Simulation summary

crystal  symmetry  system  method  result
HfNi4P2  P42/mnm, #136  wavelength: 633, thickness: 10  DFT-PBEsol  b* component in CIE L*a*b* color space 1; CIELAB chroma 2; α_sol (flat surface) 44 %; visible light transmission (VLT) at 10 nm film thickness 35 %; width of the hyperbolic energy window 0.00 eV; reflectivity difference ΔR between polarisations at λ = 633 nm 3 points
ordered AgTe0.25S1.75  R3, #146  wavelength: 633, thickness: 200  DFT-PBEsol  b* component in CIE L*a*b* color space -6; CIELAB chroma 6; α_sol (flat surface) 57 %; visible light transmission (VLT) at 200 nm film thickness 1 %; width of the hyperbolic energy window 0.00 eV; reflectivity difference ΔR between polarisations at λ = 633 nm 5 points
CaIn3  Pm-3m  wavelength: 532, thickness: 10  DFT-r2SCAN  b* component in CIE L*a*b* color space 1; CIELAB chroma 1; α_sol (flat surface) 17 %; visible light transmission (VLT) at 10 nm film thickness 23 %; width of the hyperbolic energy window 0.00 eV; reflectivity difference ΔR between polarisations at λ = 532 nm 0 points
Ba2NbO2F3  I-4m2  wavelength: 633, thickness: 10  r2SCAN+rVV10  b* component in CIE L*a*b* color space 16; CIELAB chroma 16; α_sol (flat surface) 70 %; visible light transmission (VLT) at 10 nm film thickness 78 %; width of the hyperbolic energy window 0.89 eV; reflectivity difference ΔR between polarisations at λ = 633 nm 32 points
KHfSe2  R-3m, #166  wavelength: 633, thickness: 10  DFT-r2SCAN  b* component in CIE L*a*b* color space -23; CIELAB chroma 23; α_sol (flat surface) 63 %; T_vis (10 nm film) 83 %; width of the hyperbolic energy window 1.11 eV
MgHgCd  I4mm, #107  wavelength: 300, thickness: 10  DFT-PBEsol  b* component in CIE L*a*b* color space 0.00; CIELAB chroma 0.00; α_sol (flat surface) 18 %; visible light transmission (VLT) at 10 nm film thickness 14 %; width of the hyperbolic energy window 0.00 eV; reflectivity difference ΔR between polarisations at λ = 300 nm 2 points
LiMgIr  P63/mmc, #194  wavelength: 633, thickness: 10  DFT-PBEsol  b* component in CIE L*a*b* color space 8; CIELAB chroma 10; α_sol (flat surface) 36 %; visible light transmission (VLT) at 10 nm film thickness 21 %; width of the hyperbolic energy window 0.00 eV; reflectivity difference ΔR between polarisations at λ = 633 nm 8 points
Sc2PtAu  P4/mmm  wavelength: 633, thickness: 10  DFT-PBEsol  b* component in CIE L*a*b* color space 26; CIELAB chroma 29; α_sol (flat surface) 39 %; visible light transmission (VLT) at 10 nm film thickness 61 %; width of the hyperbolic energy window 0.00 eV; reflectivity difference ΔR between polarisations at λ = 633 nm 1 points